Relaxed structures from a DFT study of randomly placed Re atoms on Ta sites in Ta (Im-3m); 3.0 per 100 lattice sites

They can include metastable forms, forms that only their symmetry keeps from distorting, and reference structures, such as a clean host or a free molecule. Many lattices were held, and may come from another functional. Learned potentials proposed many of the starting structures, and made any amorphous part.

A periodic cell (6 Re and 194 Ta atoms), relaxed in PBEsol with the lattice free:
200
Lattice="-3.2616 -6.5287 -13.058 3.2499 -13.0691 6.5377 -14.6996 -1.6487 4.9106" pbc="T T T"
Ta -4.885 -8.171 -11.432
Ta -6.531 -9.797 -9.786
Ta -3.266 -9.799 -9.793
Ta -6.538 -6.537 -9.79
Ta -3.255 -6.529 -9.795
Ta -1.639 -14.699 -8.155
Ta -8.183 -11.429 -8.185
Ta -14.653 -8.22 -8.184
Ta -11.464 -8.22 -8.17
Ta -8.187 -8.176 -8.161
Ta -4.909 -8.174 -8.152
Ta -4.897 -4.902 -8.161
Ta -4.911 -11.435 -8.149
Ta -1.639 -11.434 -8.147
Ta -6.547 -16.335 -6.52
Ta -3.286 -16.336 -6.525
Ta -13.068 -13.071 -6.525
Ta -3.283 -13.071 -6.524
Ta -9.78 -13.029 -6.497
Ta -6.581 -13.034 -6.492
Ta -16.321 -9.819 -6.527
Ta -13.071 -9.827 -6.502
Ta -9.784 -9.837 -6.501
Ta -6.581 -9.836 -6.497
Ta -3.273 -9.795 -6.522
Ta -13.055 -6.579 -6.533
Ta -9.818 -6.548 -6.537
Ta -6.542 -6.542 -6.528
Ta -3.266 -6.534 -6.523
Ta -8.175 -17.959 -4.875
Ta -4.93 -17.977 -4.886
Ta -1.643 -17.969 -4.89
Ta -14.697 -14.711 -4.881
Ta -11.428 -14.699 -4.883
Ta -8.175 -14.722 -4.883
Ta -4.923 -14.696 -4.886
Ta -1.649 -14.7 -4.888
Ta -14.702 -11.45 -4.881
Ta -11.458 -11.445 -4.885
Re -8.177 -11.438 -4.889
Ta -4.887 -11.434 -4.894
Ta -1.634 -11.434 -4.889
Ta -14.691 -8.179 -4.893
Ta -11.425 -8.181 -4.888
Ta -4.913 -8.176 -4.889
Ta -1.628 -8.158 -4.88
Ta -8.18 -8.145 -4.891
Ta -8.175 -4.907 -4.895
Ta -4.905 -4.903 -4.887
Ta -1.619 -4.896 -4.885
Ta -9.777 -19.632 -3.273
Ta -6.593 -19.645 -3.278
Ta -9.806 -16.335 -3.27
Ta -0.005 -16.337 -3.257
Ta -3.284 -13.069 -3.25
Ta -0.004 -13.073 -3.255
Ta -9.771 -13.042 -3.279
Ta -6.584 -13.04 -3.28
Ta -9.771 -9.837 -3.283
Ta -6.578 -9.834 -3.288
Ta -3.275 -9.795 -3.253
Ta -16.313 -6.54 -3.258
Ta -13.057 -6.536 -3.261
Ta -9.812 -6.534 -3.255
Ta -6.544 -6.543 -3.253
Ta -3.27 -6.537 -3.257
Ta -6.541 -3.261 -3.259
Ta -3.271 -3.266 -3.262
Ta -13.055 -16.35 -3.242
Ta -6.553 -16.338 -3.243
Ta -3.29 -16.338 -3.25
Ta -13.055 -13.085 -3.242
Ta -16.33 -9.811 -3.245
Ta -13.059 -9.807 -3.244
Ta -4.923 -11.437 -1.653
Ta -14.699 -17.984 -1.613
Ta -11.395 -17.952 -1.588
Ta -8.21 -17.954 -1.599
Ta -4.933 -17.984 -1.627
Ta -14.693 -14.715 -1.611
Ta -11.393 -14.736 -1.589
Ta -8.2 -14.725 -1.591
Ta -4.928 -14.691 -1.623
Ta -1.65 -14.697 -1.62
Ta -14.692 -11.444 -1.607
Ta -11.425 -11.444 -1.615
Ta -8.166 -11.439 -1.592
Ta -1.649 -11.433 -1.62
Ta -14.695 -8.174 -1.612
Ta -11.421 -8.171 -1.618
Ta -8.167 -8.178 -1.616
Ta -4.917 -8.179 -1.624
Ta -1.64 -8.165 -1.62
Ta -14.689 -4.911 -1.615
Ta -11.419 -4.9 -1.612
Ta -8.172 -4.896 -1.614
Ta -4.923 -4.896 -1.616
Ta -1.658 -4.897 -1.628
Ta -1.634 -1.639 -1.63
Ta -13.055 -19.617 0.01
Ta -13.09 -16.351 0.018
Re -9.804 -16.344 0.009
Ta -6.527 -16.339 0.003
Ta -3.277 -16.335 0.005
Ta -0.012 -16.335 0.011
Ta -13.062 -13.087 0.02
Ta -9.801 -13.056 0.012
Ta -0.011 -13.073 0.006
Ta -6.518 -13.047 0.037
Ta -3.317 -13.036 0.037
Ta -13.061 -9.798 0.024
Ta -9.806 -9.796 0.021
Ta -6.511 -9.838 0.042
Ta -3.312 -9.831 0.038
Ta -0.012 -9.796 0.004
Ta -13.05 -6.53 -0.001
Ta -9.807 -6.529 0.027
Ta -6.554 -6.531 0.012
Ta -3.274 -6.537 0.002
Ta 0.031 -6.498 -0.027
Ta -3.273 -3.263 0.002
Ta 0.041 -3.301 -0.028
Ta -9.772 -3.246 0.034
Ta -6.583 -3.227 0.041
Ta -11.403 -17.949 1.611
Ta -8.207 -17.944 1.605
Ta -11.399 -14.75 1.616
Ta -8.202 -14.735 1.61
Ta -4.919 -14.729 1.635
Ta -1.656 -14.696 1.643
Ta 1.63 -14.707 1.649
Ta -11.438 -11.449 1.649
Re -4.916 -11.44 1.641
Ta -1.624 -11.433 1.638
Ta -8.166 -8.18 1.646
Ta -1.646 -8.166 1.63
Ta -4.913 -8.141 1.636
Ta -4.916 -4.89 1.63
Ta -1.636 -4.902 1.629
Re -8.178 -1.649 1.65
Ta -4.889 -1.639 1.634
Ta -14.698 -11.444 1.657
Ta -8.197 -11.446 1.652
Ta -14.662 -8.141 1.685
Ta -11.464 -8.134 1.682
Ta -14.656 -4.945 1.684
Ta -11.424 -4.905 1.715
Ta -8.209 -4.886 1.679
Ta -6.517 -13.052 3.244
Ta -3.318 -13.037 3.24
Ta -3.315 -9.836 3.239
Ta -6.565 -3.238 3.239
Ta -13.063 -16.349 3.281
Ta -9.796 -16.347 3.31
Ta -6.558 -16.337 3.271
Ta -13.066 -13.095 3.28
Ta -9.799 -13.087 3.283
Ta -0.02 -13.069 3.274
Ta -13.069 -9.835 3.284
Ta -9.806 -9.809 3.283
Ta -6.511 -9.841 3.25
Ta -0.016 -9.8 3.268
Ta -9.779 -6.562 3.285
Re -13.056 -6.537 3.283
Ta -6.547 -6.529 3.277
Ta -3.282 -6.536 3.271
Ta -0.015 -6.541 3.268
Ta -13.077 -3.259 3.28
Re -9.799 -3.28 3.274
Ta -11.43 -14.721 4.92
Ta -8.158 -14.708 4.922
Ta -4.919 -14.698 4.886
Ta -1.665 -14.697 4.907
Ta -8.159 -11.458 4.91
Ta -11.429 -11.449 4.913
Ta -4.914 -11.446 4.936
Ta -1.668 -11.444 4.907
Ta 1.621 -11.438 4.903
Ta -8.162 -8.174 4.907
Ta -4.913 -8.171 4.905
Ta -1.665 -8.173 4.901
Ta -11.468 -8.144 4.882
Ta -11.437 -4.922 4.862
Ta -8.209 -4.88 4.879
Ta -14.687 -1.65 4.908
Ta -13.068 -13.083 6.548
Ta -0.024 -13.071 6.538
Ta -13.07 -9.812 6.54
Ta -9.8 -9.808 6.538
Ta -6.547 -9.81 6.535
Ta -9.792 -16.353 6.572
Ta -9.792 -13.091 6.555
Ta -6.511 -13.119 6.583
Ta -3.315 -13.105 6.567
Ta -13.064 -6.544 6.565
Ta -8.153 -14.754 8.222
Ta -11.441 -14.719 8.187
Ta -8.162 -11.456 8.182
Ta -11.431 -11.449 8.178
Ta -9.786 -13.081 9.819

A periodic cell (6 Re and 194 Ta atoms), relaxed in PBEsol with the lattice free:
200
Lattice="-0.003 -6.5217 -13.0665 -13.0565 -6.5231 3.2643 -6.5485 13.0758 -6.5508" pbc="T T T"
Ta -8.147 4.957 -17.949
Ta -9.802 3.29 -16.352
Ta -6.544 3.253 -16.354
Re -6.548 6.55 -16.35
Ta -16.349 0.023 -16.344
Ta -3.316 -0.015 -16.312
Ta -13.077 3.295 -16.347
Ta -8.144 4.947 -14.751
Ta -17.996 -1.585 -14.69
Ta -14.703 -1.622 -14.72
Ta -11.449 -1.621 -14.717
Ta -8.199 -1.621 -14.711
Re -4.915 -1.62 -14.711
Ta -18.011 1.622 -14.688
Ta -14.708 1.649 -14.714
Ta -11.432 1.647 -14.715
Ta -8.168 1.641 -14.719
Ta -4.915 1.672 -14.713
Ta -11.44 4.92 -14.715
Ta -4.95 4.951 -14.747
Ta -13.064 -6.5 -13.073
Ta -9.801 -6.495 -13.068
Ta -6.544 -6.5 -13.059
Ta -3.264 -6.513 -13.064
Ta -16.342 -3.24 -13.079
Ta -13.07 -3.245 -13.071
Ta -9.804 -3.243 -13.092
Ta -6.514 -3.215 -13.098
Ta -3.302 -3.222 -13.1
Ta -16.313 0.02 -13.087
Ta -13.058 0.011 -13.071
Ta -9.801 0.011 -13.068
Ta -6.517 -0.022 -13.107
Ta -3.313 -0.016 -13.105
Ta -16.348 3.282 -13.091
Ta -13.066 3.283 -13.081
Ta -9.797 3.284 -13.085
Ta -6.546 3.281 -13.08
Ta -9.806 6.546 -13.087
Ta -6.548 9.805 -13.091
Ta -6.548 6.546 -13.05
Ta -18.004 1.62 -11.485
Ta -8.163 1.637 -11.471
Ta -14.678 -8.137 -11.44
Ta -11.43 -8.138 -11.44
Ta -8.17 -8.145 -11.438
Ta -4.897 -8.144 -11.437
Ta -14.709 -4.881 -11.44
Ta -4.903 -4.873 -11.446
Ta -1.609 -4.914 -11.412
Ta -11.405 -4.842 -11.405
Ta -8.197 -4.835 -11.411
Ta -14.703 -1.613 -11.443
Ta -11.394 -1.64 -11.398
Ta -8.193 -1.64 -11.408
Ta -4.917 -1.614 -11.415
Ta -1.645 -1.622 -11.448
Ta -14.7 1.65 -11.446
Ta -11.424 1.647 -11.43
Ta -4.92 1.638 -11.444
Ta -14.703 4.913 -11.448
Ta -11.435 4.911 -11.438
Ta -8.177 4.904 -11.437
Ta -4.916 4.908 -11.429
Ta -8.181 8.175 -11.445
Ta -13.065 -9.784 -9.801
Ta -9.8 -9.791 -9.792
Ta -13.063 -6.503 -9.8
Ta -9.795 -6.536 -9.804
Ta -6.544 -6.509 -9.805
Ta -3.291 -6.515 -9.802
Ta -3.26 -3.26 -9.808
Ta -16.349 -3.237 -9.812
Ta -13.09 -3.237 -9.804
Re -9.8 -3.235 -9.808
Ta -6.513 -3.25 -9.809
Ta -16.344 0.021 -9.816
Ta -13.05 0.018 -9.803
Ta -6.572 0.037 -9.786
Ta -3.275 0.006 -9.812
Ta -9.762 0.072 -9.773
Ta -9.77 3.249 -9.79
Ta -6.579 3.239 -9.779
Ta -16.348 3.277 -9.821
Ta -13.056 3.277 -9.8
Ta -3.279 3.28 -9.816
Ta -13.068 6.539 -9.807
Ta -9.812 6.528 -9.804
Ta -6.551 6.531 -9.805
Ta -6.543 9.811 -9.814
Ta -11.431 -8.148 -8.173
Ta -8.165 -8.149 -8.165
Ta -14.707 -4.877 -8.182
Ta -8.201 -4.854 -8.205
Ta -4.903 -4.883 -8.168
Ta -1.599 -4.927 -8.201
Ta -11.398 -4.841 -8.207
Ta -8.199 -1.66 -8.21
Ta -14.699 -1.601 -8.172
Ta -11.402 -1.625 -8.198
Ta -4.915 -1.616 -8.169
Ta -1.639 -1.622 -8.171
Ta -17.966 1.649 -8.177
Ta -14.703 1.645 -8.205
Re -8.178 1.646 -8.172
Ta -4.89 1.641 -8.179
Ta -17.968 4.91 -8.185
Ta -14.701 4.904 -8.177
Ta -4.914 4.905 -8.178
Ta -11.442 8.178 -8.185
Ta -8.185 8.18 -8.176
Ta -4.939 8.169 -8.171
Ta -11.421 1.679 -8.136
Ta -11.411 4.87 -8.135
Ta -8.211 4.891 -8.139
Ta -13.056 -6.505 -6.551
Ta -9.771 0.031 -6.586
Ta -6.58 0.049 -6.584
Ta -6.56 3.242 -6.581
Ta -16.341 6.543 -6.551
Ta -13.066 -9.757 -6.54
Ta -9.8 -6.512 -6.541
Ta -6.533 -6.52 -6.541
Ta -3.263 -3.264 -6.542
Ta -13.052 -3.238 -6.549
Ta -9.803 -3.245 -6.518
Ta -6.544 -3.247 -6.542
Ta -16.306 0.048 -6.514
Ta -3.279 0.011 -6.536
Ta -13.082 0.053 -6.522
Ta -16.313 3.247 -6.514
Ta -13.116 3.249 -6.513
Re -9.805 3.272 -6.55
Ta -3.273 3.281 -6.537
Ta -13.066 6.534 -6.548
Ta -6.55 6.527 -6.543
Ta -9.814 6.559 -6.541
Ta -9.807 9.822 -6.54
Ta -6.545 9.814 -6.538
Ta -11.381 1.685 -4.954
Ta -11.424 -8.155 -4.903
Ta -14.691 -4.878 -4.911
Ta -11.433 -4.877 -4.91
Ta -8.161 -4.888 -4.909
Ta -4.901 -4.896 -4.902
Ta -14.694 -1.634 -4.915
Ta -11.433 -1.593 -4.921
Ta -8.171 -1.598 -4.919
Ta -4.913 -1.612 -4.915
Ta -1.64 -1.629 -4.906
Re -14.695 1.649 -4.912
Ta -8.192 1.685 -4.929
Ta -4.921 1.656 -4.911
Ta -1.647 1.653 -4.906
Ta -17.966 4.909 -4.914
Ta -14.707 4.935 -4.911
Ta -11.417 4.876 -4.942
Ta -8.204 4.869 -4.946
Ta -4.911 4.904 -4.946
Ta -14.706 8.179 -4.917
Ta -11.441 8.176 -4.914
Ta -8.168 8.163 -4.909
Ta -4.905 8.161 -4.915
Ta -13.056 -6.521 -3.274
Ta -9.79 -6.524 -3.269
Ta -6.537 -3.255 -3.277
Ta -3.269 -3.261 -3.267
Ta -13.06 -3.236 -3.274
Ta -9.801 -3.242 -3.273
Ta -16.302 0.046 -3.308
Ta -9.803 0.029 -3.289
Ta -6.543 0.023 -3.287
Ta -3.272 0.015 -3.274
Ta -13.094 0.058 -3.318
Ta -13.099 3.247 -3.316
Ta -16.309 3.25 -3.305
Ta -9.806 3.28 -3.266
Ta -6.516 3.308 -3.254
Ta -13.065 6.531 -3.285
Ta -9.803 6.529 -3.289
Ta -6.515 6.492 -3.256
Ta -3.31 3.31 -3.246
Ta -11.441 1.651 -1.652
Ta -11.426 -4.884 -1.638
Ta -8.159 -4.893 -1.63
Ta -14.705 -1.607 -1.643
Ta -11.439 -1.601 -1.645
Ta -8.163 -1.609 -1.641
Ta -4.903 -1.623 -1.639
Ta -1.634 -1.629 -1.632
Ta -14.708 1.643 -1.615
Ta -4.909 1.62 -1.64
Ta -1.648 1.649 -1.635
Ta -8.164 1.652 -1.64
Ta -13.061 -6.518 -0.009
Ta -6.527 -3.257 -0.001
Ta -13.066 -3.249 -0.008
Ta -9.794 -3.248 -0.006
Ta -11.426 -4.891 1.632
Ta -13.057 -6.523 3.24

A periodic cell (6 Re and 194 Ta atoms), relaxed in PBEsol with the lattice free:
200
Lattice="-0.0006 -6.5282 13.0549 0.0007 -13.0684 -6.5333 16.3488 -0.0003 -0.001" pbc="T T T"
Ta 8.162 -11.46 -4.89
Ta 11.429 -11.452 -4.895
Ta 1.65 -11.442 -4.898
Ta 4.919 -11.418 -4.892
Ta 14.711 -11.439 -4.899
Ta 0.006 -13.069 -3.272
Ta 3.318 -13.106 -3.304
Ta 6.543 -13.134 -3.268
Ta 13.06 -13.079 -3.269
Ta 0.008 -9.796 -3.268
Ta 3.28 -9.824 -3.267
Ta 6.534 -9.791 -3.269
Ta 9.801 -9.8 -3.269
Ta 13.068 -9.8 -3.268
Re 3.285 -6.525 -3.263
Ta 16.33 -6.53 -3.264
Ta 9.762 -13.094 -3.237
Re 8.172 -14.71 -1.656
Ta 11.412 -14.741 -1.68
Ta 1.676 -8.129 -1.669
Ta 4.884 -8.12 -1.676
Ta 1.687 -4.926 -1.66
Ta 4.896 -4.919 -1.661
Ta 11.401 -4.856 -1.668
Ta 1.644 -14.707 -1.647
Ta 4.895 -14.703 -1.62
Ta 14.715 -14.703 -1.643
Ta 1.647 -11.439 -1.646
Ta 4.915 -11.441 -1.646
Ta 8.159 -11.418 -1.647
Ta 11.425 -11.45 -1.644
Ta 14.71 -11.438 -1.642
Ta 11.432 -8.153 -1.641
Ta 14.712 -8.163 -1.638
Ta 8.168 -8.143 -1.644
Ta 8.199 -4.854 -1.643
Ta 14.712 -4.897 -1.633
Ta 6.581 -16.296 -0.052
Ta 9.761 -13.108 -0.056
Ta 9.766 -16.297 -0.032
Ta 0 -13.067 -0.01
Ta 3.277 -13.066 -0.012
Ta 6.567 -13.094 -0.047
Ta 13.061 -13.077 -0.017
Ta 0.007 -9.793 -0.013
Ta 3.274 -9.798 -0.016
Ta 6.535 -9.789 -0.023
Ta 9.803 -9.795 -0.017
Ta 13.072 -9.8 -0.01
Ta 0.01 -6.529 -0.012
Ta 3.284 -6.526 0.017
Ta 6.55 -6.508 -0.012
Ta 9.803 -6.511 -0.011
Ta 13.061 -6.517 -0.01
Ta 0.013 -3.273 -0.008
Ta 9.806 -3.268 -0.002
Ta 13.063 -3.269 -0.005
Ta 3.323 -3.24 0.027
Ta 6.523 -3.242 0.027
Ta 6.522 -0.053 0.038
Ta 0.006 -0.002 0.003
Ta 3.318 -0.037 0.039
Ta 9.799 -0.02 0.008
Ta 13.057 -0.016 0.003
Ta 1.64 -14.701 1.62
Ta 4.914 -14.7 1.621
Ta 8.168 -14.696 1.643
Ta 11.426 -14.699 1.613
Ta 14.705 -14.702 1.62
Ta 1.637 -11.43 1.619
Ta 4.917 -11.435 1.611
Ta 8.171 -11.443 1.609
Ta 11.429 -11.446 1.611
Ta 14.707 -11.433 1.624
Ta 1.642 -8.164 1.623
Ta 4.913 -8.165 1.623
Ta 8.172 -8.157 1.617
Ta 11.438 -8.164 1.618
Ta 14.712 -8.165 1.624
Ta 1.653 -4.894 1.624
Ta 4.928 -4.917 1.628
Ta 14.713 -4.9 1.624
Ta 8.221 -1.673 1.648
Ta 1.626 -1.639 1.628
Re 4.932 -1.641 1.633
Ta 14.7 -1.636 1.63
Ta 8.203 -4.86 1.663
Ta 11.409 -4.872 1.651
Ta 11.409 -1.674 1.665
Ta 3.312 -3.238 3.224
Ta 3.277 -16.337 3.266
Ta 6.544 -16.333 3.266
Ta 9.806 -16.328 3.264
Ta 13.068 -16.334 3.255
Ta 16.347 -16.333 3.261
Ta -0.001 -13.065 3.26
Ta 3.276 -13.065 3.259
Ta 6.537 -13.065 3.263
Ta 9.803 -13.065 3.258
Ta 13.068 -13.066 3.258
Ta 3.277 -9.799 3.261
Ta 6.543 -9.803 3.259
Ta 9.807 -9.805 3.254
Ta 13.069 -9.797 3.261
Ta 16.347 -9.798 3.259
Ta 9.808 -6.554 3.261
Ta 0.004 -6.529 3.259
Ta 3.283 -6.526 3.264
Ta 6.553 -6.521 3.264
Ta 13.067 -6.528 3.258
Ta 0.011 -3.27 3.258
Re 9.789 -3.264 3.27
Ta 13.088 -3.273 3.256
Ta 6.535 -3.209 3.26
Ta 1.647 -17.967 4.903
Ta 4.915 -17.973 4.903
Ta 8.166 -17.978 4.906
Ta 11.436 -17.969 4.899
Ta 14.71 -17.967 4.893
Ta 1.639 -14.7 4.897
Ta 4.915 -14.694 4.904
Ta 8.169 -14.69 4.91
Ta 11.429 -14.687 4.906
Ta 14.71 -14.698 4.895
Ta 1.638 -11.429 4.898
Ta 4.914 -11.43 4.902
Ta 8.169 -11.436 4.876
Ta 11.429 -11.434 4.903
Ta 14.707 -11.431 4.899
Ta 1.641 -8.164 4.899
Ta 4.925 -8.169 4.907
Ta 8.175 -8.173 4.904
Ta 11.431 -8.167 4.901
Ta 14.705 -8.164 4.896
Ta 1.649 -4.893 4.89
Ta 4.927 -4.888 4.887
Ta 8.205 -4.879 4.853
Ta 11.398 -4.867 4.856
Ta 14.705 -4.898 4.89
Ta 0.009 -16.326 6.533
Ta 3.276 -16.325 6.533
Ta 6.534 -16.332 6.54
Ta 9.8 -16.335 6.535
Ta 13.072 -16.33 6.528
Ta 0.006 -13.063 6.533
Ta 3.275 -13.06 6.505
Ta 13.065 -13.055 6.535
Ta 0.004 -9.801 6.536
Ta 3.281 -9.801 6.533
Ta 9.769 -9.832 6.546
Ta 13.06 -9.795 6.536
Ta -0.002 -6.533 6.529
Ta 3.286 -6.53 6.522
Ta 6.558 -6.53 6.521
Ta 9.804 -6.531 6.525
Ta 13.053 -6.532 6.526
Ta -0.002 -3.268 6.523
Ta 3.283 -3.267 6.521
Ta 13.058 -3.269 6.516
Ta 6.56 -13.032 6.563
Ta 9.765 -13.025 6.569
Ta 6.575 -9.839 6.567
Ta 8.173 -4.887 8.145
Ta 11.428 -4.894 8.149
Ta 1.674 -14.661 8.193
Ta 4.88 -14.655 8.191
Ta 8.166 -14.711 8.155
Ta 11.428 -14.684 8.158
Ta 14.711 -14.693 8.157
Ta 1.668 -11.459 8.195
Ta 4.865 -11.46 8.193
Re 8.172 -11.417 8.167
Ta 11.413 -11.386 8.195
Ta 14.718 -11.428 8.158
Ta 1.643 -8.165 8.162
Ta 4.926 -8.172 8.157
Ta 8.207 -8.179 8.192
Ta 11.4 -8.195 8.195
Ta 14.708 -8.165 8.161
Ta 1.643 -4.896 8.16
Ta 4.925 -4.892 8.151
Ta 14.703 -4.9 8.156
Ta 13.056 -13.05 9.787
Ta 6.595 -13.009 9.754
Ta 9.777 -13.034 9.755
Ta 0.016 -9.799 9.797
Ta 3.276 -9.77 9.798
Ta 6.558 -9.831 9.76
Re 9.795 -9.797 9.782
Ta 13.093 -9.792 9.795
Ta 0.003 -6.533 9.797
Ta 3.283 -6.529 9.798
Ta 6.552 -6.541 9.791
Ta 9.805 -6.507 9.792
Ta 13.066 -6.535 9.794
Ta 1.653 -8.164 11.432
Ta 4.925 -8.17 11.401
Ta 8.202 -8.198 11.393
Ta 11.407 -8.189 11.399
Ta 14.712 -8.164 11.427
